Simulation summary

[SCAN] Mg2CdS2Se (#36) (remark: doubtful: it includes the strain energy of another functional's geometry): ΔHf = -1.32 eV atom⁻¹
[r2SCAN meta-GGA] LuYTa2O8 (#3): ΔHf = -3.55 eV atom⁻¹
[OFR2] Ni7Au (Fm-3m): ΔHf = 0.09 eV atom⁻¹
[GGA-PBEsol] GaAl4As5 (#119): ΔHf = -0.41 eV atom⁻¹
[DFT-LDA] LiTaN2 (#122) (remark: doubtful: it includes the strain energy of another functional's geometry): ΔHf = -1.20 eV atom⁻¹
[RPA@r2SCAN] MgTiRhAl (#216): ΔHf = -0.57 eV atom⁻¹
[WC] Rb3KI4 (#65): ΔHf = -1.64 eV atom⁻¹
[MS0] Rb2ThPbS4 (#10): ΔHf = -1.50 eV atom⁻¹
[rSCAN] PbCd2S2Se (#36) (remark: doubtful: it includes the strain energy of another functional's geometry): ΔHf = -0.67 eV atom⁻¹
[GGA-PBEsol] MgLu2TiO6 (#148): ΔHf = -3.25 eV atom⁻¹
[GGA-PBEsol] Sc2SbSe (P4/mmm): ΔHf = -1.31 eV atom⁻¹
[MACE-MPA-0+D3(BJ) (machine-learned potential)] Se4O9 (#148): ΔHf = -0.73 eV atom⁻¹
[GGA-PBEsol] Ga3Al2Bi3Sb2 (#5): ΔHf = 0.01 eV atom⁻¹
[DFT-LDA] Sc2GeTe (#194): ΔHf = -1.15 eV atom⁻¹
[AM05] In3AlAs3Sb (R3m): ΔHf = -0.18 eV atom⁻¹
[WC] ScZr4TaSi4 (#83) (remark: doubtful: it includes the strain energy of another functional's geometry): ΔHf = -0.88 eV atom⁻¹
[r2SCAN meta-GGA] Ga2Te3 (#9): ΔHf = -0.40 eV atom⁻¹ [lab value: Ga2Te3 (F-43m): formation enthalpy -193 kJ/mol (298 K, calorimetry)]
[DFT-LDA] CuTi2As3 (P-4m2): ΔHf = -0.63 eV atom⁻¹
[r2SCAN meta-GGA] SrMgCu2Ga2 (P-3m1): ΔHf = -0.33 eV atom⁻¹
[r2SCAN meta-GGA] BaLaAu2Sn2 (#164): ΔHf = -0.87 eV atom⁻¹
[SevenNet-l3i5 (machine-learned potential)] Al6TeO12 (#148): ΔHf = -2.48 eV atom⁻¹
[MACE-MPA-0 (machine-learned potential)] Hf2GaP (P63/mmc): ΔHf = -0.82 eV atom⁻¹
[r2SCAN meta-GGA] Mg4NbBiN6 (Cm) (remark: doubtful: two programs disagree under PBEsol): ΔHf = -0.68 eV atom⁻¹
[HSE06 hybrid DFT] YAlGe (P-62m) (remark: doubtful: it includes the strain energy of another functional's geometry): ΔHf = -0.65 eV atom⁻¹